With r2SCAN+rVV10, we obtain for NaGe3TaO9 (space group P-6c2) a net magnetization of 0.00 μB per atom. Calculations on BiGe2P3 (space group Pnma, no. 62) with r2SCANh yield a net magnetization of 0.00 μB per atom. With r2SCAN+rVV10, we obtain for Hg2MoO4·H2O (space group C2/c) a net magnetization of 0.00 μB per atom. Calculations on AcTe3S (space group P4/nmm) with vdW-DF-cx yield a net magnetization of 0.00 μB per atom. With r2SCAN, we obtain for F6MnSn2 (space group P1, no. 1) a net magnetization of 0.00 μB per atom. With r2SCAN, we obtain for O6PbSbTa (space group P312, no. 149) a net magnetization of 0.00 μB per atom. With r2SCAN+rVV10, we obtain for Ni2Te2Tl (space group I4/mmm, no. 139) a net magnetization of 0.21 μB per atom. With PBE, we obtain for Rb3HfBi3 (space group Cm) a net magnetization of 0.00 μB per atom.